First-principles data

Ga dangling-bond centre with two As and one O neighbours near the interface of Al<sub>2</sub>O<sub>3</sub> and cation-terminated In<sub>0.5</sub>Ga<sub>0.5</sub>As(001), 0.5 Å into the In0.5Ga0.5As from interface 2, the lower cation-terminated (001) face of In0.5Ga0.5As against Al2O3, total charge 0, reaction: Ga-F + H2O → Ga-OH + HF; r2SCAN (remark: one path at one site in one model; an end point may not be fully relaxed; more than one step, with one saddle converged; the path dips below its start; not checked against measurements); forward barrier 0.48 eV
TiN (titanium mononitride) (Fm-3m, #225), freestanding 1.58-nm-diameter nanowire oriented along the [110] direction, Ti<sub>31</sub>N<sub>31</sub> per period, 62 atoms in total; PBEsol on rescaled r2SCAN geometries (remark: not checked against measurements); excess energy over the bulk crystal (0 K) 0.426 eV/atom; excess energy per nominal surface area (0 K) 2.88 J/m²
β-gallia (C2/m, #12), (Ti<sub>Ga</sub>–Li<sub>Ga</sub>) defect complex, charge +2, spin 3/2, on the Ga site with 4 O at a mean 1.84 Å and the Ga site with 6 O at a mean 2.00 Å, about Cs symmetry, nucleus: Ga with 6 O at 1.93 to 2.05 Å, 2.03 Å from the atom with the most spin, mean of 2 alike; HSE06 (remark: the ground state is unsure; the isotropic part lacks core polarization); isotropic ⁶⁹Ga hyperfine coupling a -20.9 MHz; axial ⁶⁹Ga hyperfine coupling b (A∥ = a + 2b) -0.24 MHz
SiH2I2 adsorbed on Si-terminated IrSi(011) (axes b < a < c) precovered with 2.5 CH2CHCH2 per nm², periodic surface cell of 1.57 square nanometres; rev-vdW-DF2 (remark: this method missed its lab check on clean surfaces; it may split as it lands; an adsorbed state may be short-lived; it binds differently on the clean surface); change in adsorption energy from the clean surface (positive if weaker) 0.29 eV
amorphous phase of In-Ga-Zn-O with 5:1:6 cation stoichiometry, Zn atom (bonded to 4 O at 1.90 to 2.13 Å), sample 5, generated by quenching, no defect introduced; r2SCAN (remark: such values missed their lab check; a learned potential made the glass); quadrupole coupling C_Q of ⁶⁷Zn 24.8 MHz; field-gradient asymmetry η 0.65
reaction Rh(acac)(cod)* → Rh(cyclo[CH2CH2CHCHCH2CHCHCH])(acac)* + H* on Rh(211), acac: acetylacetonate, cod: 1,5-cyclooctadiene; harmonic transition-state theory on optB88-vdW//rev-vdW-DF2 (remark: the same calculation in rev-vdW-DF2 missed its lab check on barriers); log10 of the forward rate constant in s⁻¹ (200 °C) 8.9; log10 of the forward rate constant in s⁻¹ (300 °C) 9.6; log10 of the forward rate constant in s⁻¹ (400 °C) 10.2
an extra Au atom in amorphous HfO2, charge -1, mean over cells' lowest sites; r2SCAN (remark: a learned potential made the glass); Bader charge of Au -0.58 e; net spin moment 0.0 μB
amorphous In-Zn mixed oxide with a molar In-to-Zn ratio of 2:1, O atom (bonded to 3 In and 1 Zn at 1.98 to 2.11 Å), sample 7, generated by quenching, no defect introduced; r2SCAN (remark: such values missed their lab check; a learned potential made the glass); quadrupole coupling C_Q of ¹⁷O 1.75 MHz; field-gradient asymmetry η 0.70
Cu substituting for Si at the (211) twin boundary in C11b WSi2, one solute atom per 0.85 nm²; r2SCAN (remark: not checked against measurements); segregation energy from a substitutional site in bulk WSi2 (negative if bound) (most stable site) -0.43 eV
GaAs (gallium(III) arsenide), (V<sub>As</sub>–C<sub>As</sub>) defect complex, charge -1, spin 1/2, about C1 symmetry, nucleus: C with 4 Ga at 1.98 to 2.07 Å, part of the defect, 4.67 Å from the atom with the most spin; DD-PBE0 on HSE06 geometries (remark: this charge is never the stable one); isotropic ¹³C hyperfine coupling a 0.14 MHz; axial ¹³C hyperfine coupling b (A∥ = a + 2b) 0.31 MHz; net spin on the atom (in its Voronoi cell) 0.002 electrons
amorphous In-Zn mixed oxide with a molar In-to-Zn ratio of 1:3, O atom (bonded to 4 Zn at 1.92 to 2.07 Å), sample 7, generated by quenching, no defect introduced; r2SCAN (remark: such values missed their lab check; a learned potential made the glass; the sign means little, as η is near 1); quadrupole coupling C_Q of ¹⁷O -2.12 MHz; field-gradient asymmetry η 0.90
the reaction Hf(MeCp)(NH2)* → Hf(NH2)* + (MeCp)* on Hf/N-terminated HfN(100); RPBE//rev-vdW-DF2; activation barrier from the adsorbed reactant 2.17 eV
AsH3 adsorbed on fluorinated monoclinic HfO2(001), with 7.6 bridging F per nm², coverage 0.95 per nm², intact; HSE06-D3//r2SCAN+rVV10 (remark: not checked against measurements; one of several forms of this termination; the surface is metastable, as it has a lower form); adsorption energy (negative if bound) -0.83 eV
alpha-quartz silicon dioxide, (Sn<sub>Si</sub>–S<sub>O</sub>) defect complex, most stable geometry for each charge state; r2SCAN (remark: not checked against measurements); transition level above valence band (0/-1) 5.15 eV; pressure coefficient of the transition level's height above the valence band (0/-1) 73 meV/GPa; pressure coefficient of the transition level's depth below the conduction band (0/-1) 20 meV/GPa
reaction Ni(CH2CHCH2)(Cp)* → Ni(CH2CHCH)(Cp)* + H* on Ni/Si-terminated NiSi(111) precovered with 2.6 Si per nm², periodic surface cell of 1.16 square nanometres; harmonic transition-state theory on RPBE//rev-vdW-DF2 (remark: may be too fast, as any rise to the separated fragments isn't counted); log10 of the forward rate constant in s⁻¹ (200 °C) 1.5; log10 of the forward rate constant in s⁻¹ (300 °C) 3.6; log10 of the forward rate constant in s⁻¹ (400 °C) 5.0
aqueous cleavage of the Ge-O bond in Ge(GeH<sub>3</sub>)(OH)<sub>2</sub>-OGeH<sub>3</sub> (cluster model of germanium's native oxide) by OH⁻, 3 additional explicit H₂O, etchant at 1 mol L⁻¹, associative reaction path; ωB97M-V/SMD//B3LYP-D4 (remark: this method missed its lab check); Gibbs energy barrier at 25 °C (largest rise from the reactants or any minimum reached first) 32.8 kJ/mol; log10 of the Eyring rate per bond in s⁻¹ (25 °C, 1 mol/L of etchant) 7.0; log10 of the second-order Eyring rate constant per bond in L mol⁻¹ s⁻¹ (25 °C, dilute limit) 7.0